Calculated properties

## famatinite Cu3SbS4 (I-42m), +1.6% biaxial strain in the (100) plane
hybrid DFT (HSE06) results
remark: doubtful
calculated VBM–CBM gap: 0.75 eV
measured: unstrained Cu3SbS4 (famatinite, I-42m): band gap = 0.74 eV (298 K)

## rhombohedral MgSc₂SnO₆ (R3), at 4 GPa
MACE-MPA-0 (machine-learned potential) results
average volume per atom: 11.6 Å3/atom

## antiperovskite Sc3InN (Pm-3m)
BEEF-vdW results
N(E) within ~0.2 eV of EF: 0.511 states/eV per atom

## tetragonal LaAg₄ (I4/mmm)
hybrid DFT (HSE06) results
N(E) within ~0.4 eV of EF: 0.389 states/eV per atom